DFT results

[hybrid DFT (HSE06)] calcium titanate (space group R-3, #148), (10-11)-oriented surface, 8.7 Å thick film: nearest-neighbor distance averaged over all atoms = 1.917 angstrom, film thickness (nucleus to nucleus) = 8.230 angstrom, minimum distance between any two atoms = 1.742 angstrom
[hybrid DFT (HSE06)] CdAlSbS (space group R3m, #160), (11-20)-oriented surface, 8.5 Å thick film: nearest-neighbor distance averaged over all atoms = 2.422 angstrom, film thickness (nucleus to nucleus) = 7.268 angstrom, minimum distance between any two atoms = 2.216 angstrom
[DFT (r2SCAN)] Sr8Ag (space group I4/mmm, #139), (100)-oriented surface, 20.5 Å thick film: nearest-neighbor distance averaged over all atoms = 3.802 angstrom, film thickness (nucleus to nucleus) = 20.03 angstrom, minimum distance between any two atoms = 3.543 angstrom
[DFT (r2SCAN)] Hf2S3 (space group R-3, #148), (11-20)-oriented surface, 6.1 Å thick film: nearest-neighbor distance averaged over all atoms = 2.469 angstrom, film thickness (nucleus to nucleus) = 5.608 angstrom, minimum distance between any two atoms = 2.395 angstrom
[DFT (r2SCAN)] Ba8Mg (space group I4/mmm, #139), (110)-oriented surface, 10.1 Å thick film: nearest-neighbor distance averaged over all atoms = 4.033 angstrom, film thickness (nucleus to nucleus) = 7.237 angstrom, minimum distance between any two atoms = 3.682 angstrom
[DFT-PBEsol] HgGeSe (space group P3m1), (11-20) surface, 9.8 Å film: nearest-neighbor distance averaged over all atoms = 2.599 angstrom, film thickness (nucleus to nucleus) = 7.628 angstrom, minimum distance between any two atoms = 2.466 angstrom
[DFT (r2SCAN)] Ta2SnSe4 (space group Imm2, #44), (100)-oriented surface, 6.8 Å thick film: nearest-neighbor distance averaged over all atoms = 2.577 angstrom, film thickness (nucleus to nucleus) = 5.566 angstrom, minimum distance between any two atoms = 2.492 angstrom
[DFT (r2SCAN)] MoSi3C4 (space group Cm, #8), (010)-oriented surface, 6.1 Å thick film: nearest-neighbor distance averaged over all atoms = 1.841 angstrom, film thickness (nucleus to nucleus) = 4.619 angstrom, minimum distance between any two atoms = 1.785 angstrom
[DFT (r2SCAN)] BaBi3 (space group Pm-3m), (311) surface, 6.1 Å film: nearest-neighbor distance averaged over all atoms = 3.183 angstrom, film thickness (nucleus to nucleus) = 5.917 angstrom, minimum distance between any two atoms = 2.963 angstrom
[DFT (r2SCAN)] Ca4YSe5 (space group I4/mmm, #139), (100)-oriented surface, 8.2 Å thick film: nearest-neighbor distance averaged over all atoms = 2.847 angstrom, film thickness (nucleus to nucleus) = 6.441 angstrom, minimum distance between any two atoms = 2.800 angstrom
[DFT (r2SCAN)] CsC2N5 (space group C2/c, #15), (001)-oriented surface, 12.0 Å thick film: nearest-neighbor distance averaged over all atoms = 1.526 angstrom, film thickness (nucleus to nucleus) = 9.362 angstrom, minimum distance between any two atoms = 1.156 angstrom
[DFT-PBEsol] Ca3YZr2N6, (010) film, about 10 Å thick ({11-20} on the underlying hexagonal axes), with Sr for the outermost Ca: nearest-neighbor distance averaged over all atoms = 2.211 angstrom, thickness between the outermost atoms = 8.991 angstrom, nearest-neighbor distance between a substituted site and the rest of the film = 2.648 angstrom